DFT results

Zr_Sb in antimonselite (Sb2Se3) (Wyckoff position 4c, coordinated by 5 Se at an average distance of 2.84 Å) was studied in r²SCAN+rVV10 with HSE06 band edges (remark: less sure for a partly filled d or f shell; this method missed its lab check), where its (+/-) CTL above the VBM equals 1.11 eV and its (+/-) CTL below the CBM equals 0.30 eV.
Within HSE06 on r²SCAN geometries, BAs (F-43m) with C on 3.12% of the B sites (1.1×10²¹ cm⁻³) (periodic array of neutral dopants, at the undoped r2SCAN lattice, no spin-orbit coupling) (remark: not checked against measurements; one dopant per cell can't show mixed charge states) is found to have a ratio of free-electron concentration to dopant concentration of 1.
Mn diffusion by exchange with a vacancy in IrSi (No. 62) (Ir-site species + V_Ir pair, cell setting b < a < c, chemical-potential range cut off by elemental precipitation or spontaneous vacancies, stability against other compounds not imposed) was studied in RPBE on r²SCAN geometries (remark: the same calculation in r2SCAN missed its lab check; diffusion in real samples may be far faster), where its Ea for diffusion, equilibrium cv, Ir-rich equals 4.06 eV and its Ea for diffusion, equilibrium cv, Si-rich equals 2.74 eV.
Within HSE06-D3(BJ)//r²SCAN+rVV10, the reaction H2O → OH* + H* (dissociative adsorption) on clean buckled-dimer Ge(100)-p(2×2) (surface cell area 1.28 nm²) (remark: r2SCAN+rVV10 missed its lab check on barriers) is found to have an activation barrier relative to the adsorbed state of 0.94 eV, a transition-state energy relative to the separated reactants of 0.37 eV and a reverse activation energy of 1.26 eV.
A nearest-neighbor Vac_O–Li_Ga pair in monoclinic Ga2O3 (charge +2, spin 1, on the Ga site with 4 O at a mean 1.84 Å and the O site with 3 Ga at a mean 1.91 Å, about Cs symmetry, nucleus: Ga with 4 O at 1.82 to 1.86 Å, 3.3 Å from the atom with the most spin) was studied in DD-PBE0 on HSE06 geometries (remark: the isotropic part lacks core polarization), where its isotropic hf interaction constant a of ⁶⁹Ga equals -19.6 MHz and its dipolar hyperfine coupling T(⁶⁹Ga) (A∥ = A_iso + 2T) equals 0.41 MHz.
Within r²SCAN+rVV10//rev-vdW-DF2, H–I bond scission in HI* to give H* and I* on Si-terminated tetragonal WSi2(112) in the presence of 14.5 preadsorbed F per nm² (1.24 nm² surface supercell) (remark: the same calculation in rev-vdW-DF2 missed its lab check on clean surfaces' barriers; the surface itself rearranges; the layer rearranges into a lower form than its reference; the layer has a lower arrangement that the search missed; counts from the reactant's rearranged layer; the top may be too high, as its layer is in a higher form than the reactant's; may include a further rebuilding of the surface) is found to have a reaction barrier measured from the adsorbed reactant of 0.46 eV.
Within LDA, a SnS-type single-layer SnGeSSe (top sublayer Ge + Se, bottom sublayer Sn + S) (structure relaxed starting from a polar configuration) (remark: not checked against measurements) is found to have a calculated energy band gap of 0.94 eV.
Within rev-vdW-DF2, a 6-atom Ag cluster on bare rutile TiO2(110) (lowest form found, unreacted with the surface) (remark: the same calculation in r2SCAN+rVV10 missed its lab check; depends on the slab's thickness) is found to have a binding energy per atom relative to isolated adatoms (positive = bound) of 1.00 eV, a dissociation energy for loss of one atom as an isolated adatom of 0.88 eV, an energy per atom above the bulk-metal reference of 0.94 eV, a binding energy per atom relative to free atoms (positive = bound) of 1.82 eV, a splitting energy into 4-atom + 2-atom adsorbed clusters of 1.13 eV and a splitting energy into 3-atom + 3-atom adsorbed clusters of 0.55 eV.